[r2SCAN+SOC] Ir₂In₃ (#164), (0001) face, 5.5 Å thin film (remark: doubtful): near-Fermi-level density of states (DOS, window half-width ≈ 0.2 eV) = 0.807 states/eV per atom
[GGA-PBEsol] Ag₃Ga₂ (#148) (remark: without LO-TO splitting): highest Γ-point phonon frequency = 228 cm^-1
[GGA-PBEsol] EuPtGe₃ (#107), (100) face, 4.4 Å thin film: surface formation energy = 0.9 J/m^2
[optB88-vdW] B4PAs2Sb (R3m), Si substituting for B (next to 4 As), 1 in 16 (remark: doubtful: it includes the strain energy of another functional's geometry): substitution energy = 1.8 eV
[evGW0@r2SCAN] CdTe (cadmium telluride) (#87): computed bandgap = 1.7 eV; vs measured: CdTe (phase not stated): band gap = 1.5 eV (bulk crystal)
[GGA-PBEsol] ordered CdSe₀.₂Te₀.₈ (#44), (010) face, 11.3 Å thin film: valence band maximum below the vacuum level = 5.3 eV
[LDA] Ba2Mg4SbAsBi2 (Cm): computed bandgap = 0.6 eV
[PET-OMAD-S (machine-learned potential)] CdHg₄SeTe₄ (#44): E_f = -0.2 eV per atom
[HISS] Ba₃Pd₂Cu₂ (#12), (010) face, 4.4 Å thin film: near-Fermi-level density of states (DOS, window half-width ≈ 0.2 eV) = 0.454 states/eV per atom
[GGA-PBEsol] ThIrAl (#189), (10-10) face, 18.5 Å thin film: near-Fermi-level density of states (DOS, window half-width ≈ 0.2 eV) = 0.691 states/eV per atom
[MS-PBEl] Ir₂PdSn₄ (#166): near-Fermi-level density of states (DOS, window half-width ≈ 0.2 eV) = 0.417 states/eV per atom
[r2SCAN+D3(BJ)] In3Ga2Al3As8 (P222), Mg substituting for In (site 2 of 3), 1 in 6: substitution energy = 0.2 eV
[GW (G0W0 from PBE)] Sc2GaAlAs4 (Amm2): computed bandgap = 1.4 eV
[HSE] WTe₂ (tungsten telluride), S substituting for Te in a sheet, 1 in every 24 substituted (remark: doubtful: it includes the strain energy of another functional's geometry): substitution energy = -1.0 eV
[rev-vdW-DF2] Si3CGe2 (P3m1), (11-20) surface, 7.3 Å film (remark: doubtful: it includes the strain energy of another functional's geometry): surface formation energy = 0.7 J/m^2
[PET-OMat-S (machine-learned potential)] Ti₃GaN (#127), (100) face, 11.3 Å thin film: surface formation energy = 1.9 J/m^2